First-principles data

Q: What does HSE06 give for a threefold-coordinated Si atom with one dangling bond and three Si neighbours, near the interface between HfO$_2$ and Si(001) (0.6 Å into the Si from interface 1, the upper (001) face of Si against HfO2, total charge 0, reaction: Si-H + H2O → Si-OH + H2) (remark: one path at one site in one model; an end point may not be fully relaxed; not checked against measurements)?
A: The initial-state energy E$_{IS}$ referenced to the isolated neutral passivated dangling bond and H$_2$O(g) is 0.07 eV, the energy of the transition state with respect to a lone neutral passivated site and a free H$_2$O molecule is 1.98 eV and the relative energy of the final state (zero = neutral passivated site alone + H$_2$O gas) is 0.30 eV.